Computed values

Ba2LuAg3O6 (space group P4/mmm)
functional: GGA-PBEsol
calculated electronic band gap: 0.0 eV

LuInTa₂O₈ (space group P2), +1.5% (001) biaxial strain
functional: LDA
calculated electronic band gap: 3.6 eV

CuGaCr₂Se₆ (space group R3), [0001] axis strained uniaxially by +0.5%
functional: GGA-PBEsol
calculated electronic band gap: 0.0 eV

ReRu (space group P3m1), +1.5% biaxial strain in the (0001) plane
functional: GGA-PBEsol
calculated electronic band gap: 0.0 eV

In3GaSe3S (space group P3m1), +0.75% biaxial strain in the (0001) plane
functional: HSE06@PBE
calculated electronic band gap: 1.0 eV

Lu₂Si₃O₉ (space group P6₃/mcm)
functional: GGA-PBE
calculated electronic band gap: 4.6 eV

GaB₅N₅As (space group P3m1)
functional: LAK
calculated electronic band gap: 0.0 eV

ordered Sn₀.₄Ge₀.₃Si₀.₃ (space group R3m), [112̄0], [0001] shear strain component = +3.6%
functional: GGA-PBEsol
calculated electronic band gap: 0.0 eV

SiO2 (space group P6222)
functional: PW91
calculated electronic band gap: 5.7 eV
measured: SiO2 (phase not stated): band gap = 8.8 eV

MgAgB₂ (space group P6̄m2), at a pressure of 6 GPa
functional: PBE+D3(BJ)
calculated electronic band gap: 0.0 eV

HfZrTi₂O₈ (space group P422), [110] axis strained uniaxially by -3%
functional: HSE
calculated electronic band gap: 4.5 eV

Ru3CoAl6 (space group P3m1), +1% uniaxial strain along [1-100]
functional: r²SCAN
calculated electronic band gap: 0.0 eV

MgCrO₄ (magnesium chromate) (space group Cmcm), [001] axis strained uniaxially by -1%
functional: GGA-PBEsol
calculated electronic band gap: 2.3 eV

AgBiNb₂O₇ (space group I4̄m2), at a pressure of 2.5 GPa
functional: LDA
calculated electronic band gap: 0.6 eV

cubic CaTiO3 (space group Pm-3m), +2% biaxial strain in the (001) plane
functional: HSEsol
calculated electronic band gap: 3.2 eV
measured: unstrained CaTiO3 (Pnma): band gap = 3.6 eV (approximate)

Zn₂HgS₂Te (space group P3m1), at the lattice parameters of Cd₂HgS₂Te
functional: r²SCAN
calculated electronic band gap: 0.0 eV